Computed values

r2SCAN+rVV10 predicts that AsP3 (R3m) has an electron effective mass in the ab plane of 0.22 mₑ and an electron mass parallel to the c-axis of 0.74 mₑ. r2SCAN meta-GGA gives InPt4Ho (F-43m) an average QTAIM charge of Ho of 1.78 e, an average QTAIM charge of Pt of -0.62 e and an average QTAIM charge of In of 0.70 e. r2SCAN meta-GGA predicts that Zn12Au7Ca2 (P-6) has a modulus of elasticity in shear of 14.5 GPa, a Young's modulus E of 41.2 GPa, a Poisson ratio (ν) of 0.42, a mass per unit volume of 10.1 g/cm³, a bulk modulus B of 87.1 GPa and a universal anisotropy index A^U of 2.2. r2SCAN + spin-orbit coupling gives thenardite-type disilver sulfate a SOC-induced valence-band spin splitting of 0.00 meV, a valence-band linear Rashba/Dresselhaus spin-splitting coefficient of 0.00 eV Å, a CB spin splitting of 0.00 meV and a spin-splitting parameter α of the conduction band of 0.00 eV Å. r2SCAN meta-GGA gives CuRhZr2 (P21/m) a Zr-4d N(EF) per eV per Zr atom of 0.76, a Rh-4d N(EF) per eV per Rh atom of 0.17 and a Cu-3d N(EF) per eV per Cu atom of 0.088. r2SCAN meta-GGA predicts that SnAlAu2 (R-3m) has an ωp of 7.48 eV, an rms band velocity at the Fermi level of 11.3 ×10⁵ m/s, an electrical resistivity times electron MFP of 10.2 ×10⁻¹⁶ Ω m², a lowest free-carrier plasma energy of 7.45 eV, a maximum plasma energy ħω_p of 7.53 eV and a ρ × λ (best axis) of 9.96 ×10⁻¹⁶ Ω m². r2SCAN meta-GGA gives Sr2Au2Ge3 (Cmcm) an imaginary part of the interband dielectric function at 0.5 eV of 25, an imaginary part of the interband dielectric function at 0.75 eV of 16, an imaginary part of the interband dielectric function at 1 eV of 19, an imaginary part of the interband dielectric function at 1.25 eV of 16, an imaginary part of the interband dielectric function at 1.5 eV of 14 and an imaginary part of the interband dielectric function at 2 eV of 18. r2SCAN meta-GGA predicts that ZnBa3Si3 (Imm2) has a Vzz(Zn) of 10.6 ×10²¹ V/m², a quadrupole asymmetry parameter for zinc of 0.30, a Zn quadrupolar coupling constant CQ (absolute value) of 31.3 MHz and a highest Zn NQR frequency of 9.23 MHz. r2SCAN+rVV10 predicts that UHgCuI6 (C2) has a Vzz(Cu) of -3.66 ×10²¹ V/m², a quadrupole asymmetry parameter for copper of 0.56, a Cu quadrupolar coupling constant CQ (absolute value) of 19.5 MHz and a highest Cu NQR frequency of 10.2 MHz. r2SCAN+rVV10 gives Sn2SF2 (C2/m) a me* (DOS) of 1.0 mₑ, a 300 K effective density of conduction-band states NC of 2.7e+19 cm^-3, an energy distance from the lowest conduction band to the next of 0.61 eV, a mh* of 0.71 mₑ, a density of states effective mass of holes of 0.88 mₑ and a 300 K effective density of valence-band states NV of 2.1e+19 cm^-3. r2SCAN+rVV10 gives C18H12BrNO3 (P1) an average QTAIM charge of C of 0.04 e, an average QTAIM charge of H of 0.07 e, an average QTAIM charge of O of -0.70 e, an average QTAIM charge of N of 0.49 e and an average QTAIM charge of Br of -0.05 e. r2SCAN + spin-orbit coupling predicts that Na3BiO3 (I-43m) has a SOC-induced valence-band spin splitting of 0.00 meV and a CB spin splitting of 0.00 meV.